Calculations on BaCu6SeTe6 in P2 with HSE06 hybrid DFT yield a calculated largest eigenvalue gap in the neighborhood of the Fermi level of 0.243 eV and a calculated energy of the lowest unoccupied state relative to the highest occupied state of 0.243 eV.

With r2SCAN meta-GGA, we obtain for the (100) surface of LaTiGe in P4/nmm (4.1 Å film) a WF of 2.77 eV.

Calculations on the barium magnesium oxide Ba3MgO in Pm-3m, No. 221 with HSE06 hybrid DFT yield an incompressibility of 27 GPa.

With MACE-MPA-0 (machine-learned potential), we obtain for the (001) surface of titanium zinc oxide Ti2ZnO in Cmcm, No. 63 (8.2 Å film) a surface energy per unit area of 1.28 J/m².

With DFT (PBEsol), we obtain for the yttrium bismuth oxide YBiO4 in I41/amd, No. 141 an enthalpy of formation of -1.93 eV/atom.

With r2SCAN meta-GGA, we obtain for the (10-10) surface of HfPdNiAl in P-3m1 (10.8 Å film) a surface energy per unit area of 2.42 J/m².

With HSE06 hybrid DFT, we obtain for P on the S site (P_S) (site 2 of 2) in Ag2 Ge1 Rb2 S4 in C2/c, No. 15 (1 in 16) a calculated largest eigenvalue gap in the neighborhood of the Fermi level of 1.375 eV, a calculated energy of the lowest unoccupied state relative to the highest occupied state of 1.330 eV, a net spin magnetic moment per cell of 1 μB and a maximum local spin moment of 0.348 μB.

Calculations on Cd substituting for Cu (site 5 of 5) in AgCu7 in P2/m (1 in 28) with HSE06 hybrid DFT (remark: doubtful: it includes the strain energy of another functional's geometry) yield a substitutional energy of 0.04 eV.